First-principles data

crystal & symmetry & functional & birefringence Δn & optical refractive index \\
\hline
Cu1 Pb1 S3 Sc1 & Cmcm & r²SCAN, of the electrons alone, at long wavelengths & 0.100 & 3.200 \\
magnesium chlorite (Mg(ClO₂)₂) & P1̄ & r²SCAN, of the electrons alone & 0.309 & 1.711 \\
cesium selenocyanate (CsSeCN) & Pnma & r²SCAN, of the electrons alone, at long wavelengths & 0.166 & 1.719 \\
K3Au3Sb2 & R-3m & r²SCAN, of the electrons alone, at long wavelengths & 0.366 & 3.136 \\